Simulation summary

Task: estimate the transition-state theory on HSE06-D3(BJ)//r²SCAN+rVV10 with a ωB97M-V cluster correction result for the reaction O-H* + InCl3 → O-InCl2* + HCl (first ligand exchange) on α-cristobalite SiO2(101) with 4.9 single silanols per nm² (1.63 nm² cell) (remark: r2SCAN+rVV10 missed its lab check on barriers; the products lie above the transition state).
Answer: log10 surface reaction rate constant (s⁻¹, from the adsorbed state, 100 °C) 2.7, log10 surface reaction rate constant (s⁻¹, from the adsorbed state, 200 °C) 4.7, log10 surface reaction rate constant (s⁻¹, from the adsorbed state, 300 °C) 5.9 and log10 surface reaction rate constant (s⁻¹, from the adsorbed state, 400 °C) 6.8

Task: estimate the transition-state theory on rev-vdW-DF2//r²SCAN+rVV10 result for the reaction Ge (adatom) + Si (top layer) → Ge (top layer) + Si (adatom) (an adatom's exchange into the top layer) on clean Si(001)-2×1, strained by −1.5% in its plane (2.29 nm² cell) (remark: not checked against measurements; a bare dimer is flat rather than buckled in some state; a spin crossing wasn't calculated; its electronic state is in doubt).
Answer: log10 of the rate coefficient for crossing the barrier, in s⁻¹, at 400 °C 4.1, log10 of the rate coefficient for crossing the barrier, in s⁻¹, at 600 °C 6.2, log10 of the rate coefficient for crossing the barrier, in s⁻¹, at 800 °C 7.5 and log10 of the rate coefficient for crossing the barrier, in s⁻¹, at 1000 °C 8.4

Q: What does transition-state theory on rev-vdW-DF2//r²SCAN+rVV10 give for the reaction AsH3(g) → AsH2* + H* (dissociative adsorption) at the two atoms of the upper terrace's last dimer (bare Si and bare Si) on otherwise H-covered Si(001)-2×1 with rebonded SB steps (4.73 nm² cell) (remark: r2SCAN+rVV10 missed its lab check on barriers)?
A: The log10 k$_{ads}$→TS (k in s⁻¹) at 800 °C is 10.9 and the log10 k$_{ads}$→TS (k in s⁻¹) at 1000 °C is 11.2.